PBEsol on rescaled r2SCAN geometries run on ruthenium aluminide [Pm-3m], self-supporting film (orientation (110), thickness 2.32 nm), 11 atomic layers (remark: not checked against measurements) finished: excess energy with respect to bulk at 0 K = 0.180 eV/atom, excess energy normalized by the nominal surface area at 0 K = 2.54 J/m^2
r²SCAN run on a-In–Ga–Zn–O with cation ratio In:Ga:Zn = 3:1:2, In atom (with a share of the trapped electrons; neighbours O at 2.12, 2.15, 2.27 and 2.39 Å; nearest metal In at 2.96 Å; 1.67 Å from the defect) at an O vacancy (charge 0; the missing O was bonded to 2 In and 1 Ga; nearest metals In at 1.7 Å, In at 1.9 Å, Ga at 2.3 Å, In at 3.3 Å and In at 3.7 Å) (remark: not checked against measurements; a learned potential made the glass; it may ionize in a larger cell; with the core hole its sign may differ) finished: initial-state In 1s core-level binding energy shift relative to the In average in the defect-free film = -0.01 eV, In 1s binding energy shift without final-state effects, relative to the same atom in the absence of the defect = 0.23 eV
one-shot HSE06 on r2SCAN+rVV10 orbitals and geometries run on substrate-free HfO2 film 6 cation layers thick, cut parallel to the (100) plane of the monoclinic P21/c crystal, 2×1 cell, bare (remark: this method missed its lab check; the k-mesh can miss a band edge) finished: ionisation potential from the bulk valence band maximum averaged over the two faces = 8.67 eV
LAK + defect scattering theory run on PdAl [P213], C interstitial defect (C_{i}) (remark: not checked against measurements) finished: residual resistivity per atomic percent in the dilute limit = 33.1 μΩ cm per at.%
DD-PBE0 on HSE06 geometries run on diamond cubic Si [Fd-3m], Mn on Si's site, charge +1, spin 1, about Td symmetry, nucleus: Si with 4 Si at 2.36 Å, 7.69 Å from the atom with the most spin, mean of 12 alike (remark: may be spin-contaminated) finished: spin-up minus spin-down electron count in the atom's Voronoi cell = -0.009 electrons
LAK on r2SCAN geometries run on InGaZnO4 in a low-density amorphous state at 5.53 g/cm³, Zn atom (neighbours O at 1.94, 2.00 and 2.03 Å; nearest metal Zn at 2.74 Å; 2.17 Å from the defect) at an O vacancy holding one H (charge 0; as H on metal; the missing O was bonded to 3 In and 1 Zn; nearest metals In at 1.8 Å, Zn at 2.2 Å, In at 2.5 Å, In at 2.7 Å and In at 2.8 Å) (remark: not checked against measurements; a learned potential made the glass; it may ionize in a larger cell; the isotropic part lacks core polarization; this form is never the stable one in HSE06) finished: Fermi contact term a_iso for ⁶⁷Zn = 248 MHz, smallest-magnitude principal component of the zinc-67 hyperfine interaction = 235 MHz, ⁶⁷Zn hyperfine principal value (intermediate in magnitude) = 239 MHz, ⁶⁷Zn hyperfine coupling A_zz (largest-magnitude principal value) = 270 MHz
r2SCAN+rVV10//rev-vdW-DF2 run on reaction Ir(Me-amd)(CO)2* → Ir(Me-amd)(CO)* + CO* on Al/Ir-terminated IrAl(110), Me-amd: N,N'-dimethylacetamidinate (remark: the same calculation in rev-vdW-DF2 missed its lab check) finished: activation energy from the adsorbed reactant = 0.37 eV, E_TS relative to the gas-phase reactant = -3.11 eV
HSE06 on r2SCAN geometries run on Ga-doped Ge (Fd-3m, 3.12 at.% substitutional Ga, 1.4×10²¹ cm⁻³), periodic array of neutral dopants, at the undoped r2SCAN lattice, no spin-orbit coupling, conduction band edge taken at L (remark: not checked against measurements) finished: band velocity renormalization v/v_undoped at the Fermi surface (corrected for Brillouin-zone folding) = 1.01, spectral weight retained by the unfolded band at E_F = 93 %, Ga-derived fraction of the band at the Fermi level E_F = 5.1 %, site-projected band weight at the Fermi surface (replaced atom, before doping) = 3.1 %
rev-vdW-DF2 run on bilayer of α-In2Se3 (fourfold side down) on α-In2Se3 (fourfold side up) midway between AcBbA BcCaB and AcBbA CaAbC stacking, sites lettered from the bottom, anions in capitals (remark: not checked against measurements; a layer's own planes slip at some shifts, so it may keep its form only by symmetry; sensitive to the choice of valence shells) finished: energy difference from the AcBbA BcCaB-stacked bilayer = 20.43 meV per unit cell, interlayer spacing d (between the facing atomic planes) = 3.172 angstrom
rev-vdW-DF2//r2SCAN+rVV10 run on ZnCl2/β-Ga2O3(010) adsorption system, bare surface, coverage 0.73 per nm², reacted: split into ZnCl (on Ga and O) and Cl (on Ga), 1 Zn-Cl bond opened (remark: not checked against measurements; the surface is metastable, as it has a lower form; other products may be lower) finished: reactive adsorption energy from the gas (negative if exothermic) = -2.77 eV
ωB97M-V//ωB97X-D3(BJ) run on gas-phase dissociation Ge(OMe)3⁻ → Ge(OMe)2 + OCH3⁻ (remark: not checked against measurements) finished: ΔE of dissociation at 0 K = 2.54 eV
PBEsol run on 2-atom Ni cluster on a single sheet of h-BN, lowest form found, unreacted with the surface (remark: the same calculation in r2SCAN+rVV10 missed its lab check) finished: binding energy per atom relative to isolated adatoms (positive = bound) = 0.61 eV, binding energy of one atom to the rest of the adsorbed cluster, relative to an isolated adatom (positive if bound) = 1.23 eV, excess energy per atom relative to the bulk metal = 3.32 eV, per-atom atomisation energy of the adsorbed cluster into gas-phase atoms, leaving the clean slab = 2.14 eV
PBEsol + dilute-defect thermodynamics run on osmium monosilicide [Pm-3m], Si vacancy (V_{Si}) (remark: the same calculation in r2SCAN missed its lab check on diffusion in compounds; uses lower magnetic states in which it wasn't relaxed) finished: apparent activation energy of defect formation at 300 °C in the perfectly stoichiometric compound = 1.19 eV, Arrhenius formation energy at 300 °C in Os-rich material (0.2 at.% excess Os) = 0.00 eV, Arrhenius formation energy at 300 °C in Si-rich material (0.2 at.% excess Si) = 2.38 eV
HSE06 ΔSCF on r2SCAN+rVV10 geometries run on α-cristobalite SiO2(101) surface with 4.9 single silanol groups per nm², C atom (in a molecule with no bond to the surface; bonded to 3 C) of intact adsorbed benzaldehyde, coverage 0.61 per nm² (remark: not checked against measurements) finished: core-level C 1s binding-energy shift (relative to C bonded to 3 C in gaseous benzaldehyde) = 0.04 eV
PBE0-D3(BJ)//ωB97X-D3(BJ) run on gas-phase dissociative electron attachment e⁻ + PMe2(NCO) → PMe(NCO) + CH3⁻ (remark: not checked against measurements) finished: reaction threshold energy from thermochemistry at 0 K = 3.01 eV
r2SCAN+rVV10 run on clean wurtzite ZnO(10-10) surface, etch step CH3F(g) → CH3 (on 1 O) + F (on 2 Zn) (CH3F breaking its C-F bond), 1.34 nm² cell (remark: charges from the smooth valence density) finished: transition-state Bader charge q of the reacting zinc atom = 1.32 e, transition-state Bader charge q of the reacting oxygen atom = -1.14 e, transition-state Bader charge q of the reacting carbon atom = 0.07 e, transition-state Bader charge q of the reacting fluorine atom = -0.67 e